We ran r2SCAN+rVV10 shifted to the HSE06 gap on Na2TlPuCl6 (space group R3) and found that its refractive index perpendicular to the c axis at 589 nm is 1.71 and its refractive index along the c axis at 589 nm is 1.70.
We ran r2SCAN shifted to the HSE06 gap on AgLa3S7Si (space group P63) and found that its refractive index perpendicular to the c axis at 589 nm is 2.68 and its refractive index along the c axis at 589 nm is 2.64.
When BaCuAlP2 (space group Cmme) is calculated with r2SCAN shifted to the HSE06 gap, the refractive index n_a at 589 nm is 3.20, the index of refraction along b at a wavelength of 589 nm is 3.68 and the refractive index along the c axis at 589 nm is 3.43.
When Te3Th (space group P21/m) is calculated with r2SCAN+rVV10 shifted to the HSE06 gap, the refractive index at 589 nm nearly normal to the ab plane is 3.10, the index of refraction along b at a wavelength of 589 nm is 3.40 and the refractive index at 589 nm in a direction 4° from the a axis is 4.48.
We ran r2SCAN+U shifted to the HSE06 gap on MgO4V2 (space group P-1) and found that its refractive index at 589 nm nearly normal to the ab plane is 1.93, its refractive index at 589 nm in a direction 28° from the a axis is 2.11 and its refractive index at 589 nm in a direction 27° from the b axis is 2.40.
When BaV(AsO4)2 (space group C2/m) is calculated with r2SCAN+U shifted to the HSE06 gap, the n(589 nm, E nearly ⊥ ac) is 1.88, the refractive index (589 nm, 14° from c) is 1.89 and the refractive index at 589 nm in a direction 19° from the a axis is 1.96.
We ran r2SCAN+rVV10 shifted to the HSE06 gap on CsYMgI6 (space group P312) and found that its refractive index perpendicular to the c axis at 589 nm is 1.94 and its refractive index along the c axis at 589 nm is 1.91.
We ran r2SCAN shifted to the HSE06 gap+SOC on BiInS2 (space group R3m) and found that its refractive index perpendicular to the c axis at 589 nm is 4.11 and its refractive index along the c axis at 589 nm is 3.90.
When AlO6TaTi (space group P-31c) is calculated with r2SCAN shifted to the HSE06 gap, the refractive index perpendicular to the c axis at 589 nm is 2.29 and the refractive index along the c axis at 589 nm is 2.31.
We ran r2SCAN+rVV10 shifted to the HSE06 gap on C5H5NICl (space group P-1) and found that its refractive index at 589 nm in a direction 48° from the a axis is 1.68, its refractive index at 589 nm in a direction 20° from the b axis is 2.00 and its refractive index (589 nm, 31° from c) is 2.12.
When C3H6AgClN4 (space group Pnma) is calculated with r2SCAN+rVV10 shifted to the HSE06 gap, the refractive index n_a at 589 nm is 1.88, the index of refraction along b at a wavelength of 589 nm is 1.67 and the refractive index along the c axis at 589 nm is 1.88.
When Mn2SnF6 (space group C2/m) is calculated with r2SCAN+U shifted to the HSE06 gap, the refractive index at 589 nm in a direction 6° from the a axis is 1.65, the index of refraction along b at a wavelength of 589 nm is 1.66 and the refractive index at 589 nm nearly normal to the ab plane is 1.66.
We ran r2SCAN+rVV10 shifted to the HSE06 gap on O4SSn (space group Pnma) and found that its refractive index n_a at 589 nm is 1.90, its index of refraction along b at a wavelength of 589 nm is 1.91 and its refractive index along the c axis at 589 nm is 1.88.
When Cl8InKMn2 (space group C2/m) is calculated with r2SCAN+U+rVV10 shifted to the HSE06 gap, the refractive index at 589 nm in a direction 16° from the a axis is 1.78, the index of refraction along b at a wavelength of 589 nm is 1.81 and the refractive index (589 nm, 28° from c) is 1.83.
We ran r2SCAN+U shifted to the HSE06 gap on Ca2Fe3O24P6Sb (space group R3) and found that its refractive index perpendicular to the c axis at 589 nm is 1.73 and its refractive index along the c axis at 589 nm is 1.75.
We ran r2SCAN+U shifted to the HSE06 gap on MoNiO9P2Zn (space group Pnma) and found that its refractive index n_a at 589 nm is 1.94, its index of refraction along b at a wavelength of 589 nm is 1.92 and its refractive index along the c axis at 589 nm is 1.96.